Simulation summary

Crystal	System	Method	Remark	Lowest segregation energy, referenced to a substitutional site in bulk TiSi2 (negative values favour segregation) [eV]
substitutional Cl_Ti at the coincidence-site interface of C54-structure TiSi2(001) with wurtzite-structure AlN(000-1) terminated by N	solute density one per 0.79 nm², 4:9 coincidence cell, 0.1° rotation, AlN strained by 2.5% and 1.9%, cell setting with a shortest and c longest	PBEsol	not checked against measurements; an idealized interface, with no sites tried inside the AlN; the solute relaxes over 1 Å off that site	-3.05